At the ωB97M-V//r²SCAN+rVV10 level, the reaction O-[C3H9Si]* + Hf(OtBu)4 → O-Hf(OtBu)3* + [C3H9Si]OtBu (Hf(OtBu)4 = tetrakis(tert-butoxo)hafnium) at a full inhibitor layer of (dimethylamino)trimethylsilane (bound by SiMe3(NMe2) + H* → SiC3H9* + C2H7N; 2.5 per nm²), less one molecule per cell, on amorphous HfO2 surface with an OH density of 6.7 nm⁻² (in-plane cell area 1.19 nm²) (remark: not checked against measurements; one patch of a glass that a learned potential made) shows a reaction energy to the adsorbed products, relative to the separated reactants of -0.97 eV.
At the RPBE//rev-vdW-DF2 level, the dissociation of adsorbed SiI2OH into adsorbed SiI2 and OH on the Si-terminated (112) surface of tetragonal MoSi2 (remark: not checked against measurements; a pose with a barely broken bond is lower) shows a ΔE_rxn (species adsorbed separately) of -0.29 eV.
At the optB88-vdW//rev-vdW-DF2 level, the reaction SiCl3CH3* → CH3* + SiCl3* on Cu(111) (remark: not checked against measurements) shows a ΔE_rxn (species adsorbed separately) of 0.60 eV.
According to rev-vdW-DF2//r²SCAN+rVV10, the reaction Ru(PhEt)(Et-chd) → Ru(PhEt)* + Et-chd* (Ru(PhEt)(Et-chd) = (1-ethyl-1,4-cyclohexadiene)(ethylbenzene)ruthenium) at a full inhibitor layer of bis(dimethylamino)dimethylsilane (bound by SiMe2(NMe2)2 → SiC6H17N2* + ½ H2; 1.9 per nm²), less one molecule per cell, on bare Ru(0001) surface (in-plane cell area 1.57 nm²) (remark: not checked against measurements; its electronic state is in doubt) has a reaction energy to the adsorbed products, relative to the separated reactants of -1.33 eV.
At the HSE06-D3(BJ)//r²SCAN+rVV10 level, the reaction N-H* + Ta(NMe2)5 → N-Ta(NMe2)4* + HNMe2 (Ta(NMe2)5 = pentakis(dimethylamido)tantalum) on a-Si3N4 surface bearing 4.3 NH2 groups and 4.3 NH groups per nm² (in-plane cell area 1.16 nm²) (remark: not checked against measurements; its edge-sharing tetrahedra may be unusually reactive; one patch of a glass that a learned potential made; the slab has a lower form) shows a reaction energy to the adsorbed products, relative to the separated reactants of -1.32 eV, a ΔE, separated reactants → separated products of -0.79 eV, a ΔE, separated reactants → separated products, annealed surface of -0.96 eV and a reaction energy for desorption of the gaseous product of 0.53 eV.
According to rev-vdW-DF2, the reaction CHNH2* → CNH2* + H* on Si-terminated HfSi(210) (axes b < c < a) (remark: not checked against measurements) has a ΔE_rxn (species adsorbed separately) of 0.43 eV.
According to rev-vdW-DF2//r²SCAN+rVV10, the reaction [C2H3O2]* + RuCp2 → C5H5* + [C2H3O2]Ru(C5H5) (RuCp2 = bis(cyclopentadienyl)ruthenium) at a full inhibitor layer of acetic acid (bound by AcOH + OH* → C2H3O2* + H2O; 3.4 per nm²) on amorphous SiO2 surface with an OH density of 4.1 nm⁻² (in-plane cell area 1.45 nm²) (remark: not checked against measurements; one patch of a glass that a learned potential made; the separated products may be too high; the slab has a lower form) has a ΔE, separated reactants → separated products of 2.59 eV.
At the rev-vdW-DF2//r²SCAN+rVV10 level, the reaction Cl* + SiH3* → SiH3Cl (ligand's removal by a reducing agent's fragment; following SiH3Cl → SiH3* + Cl*; the grafted Si is bonded to three Mo of the surface) on bare Mo(110) (1.12 nm² cell) (remark: not checked against measurements) shows a reaction energy to the separated products of 3.53 eV.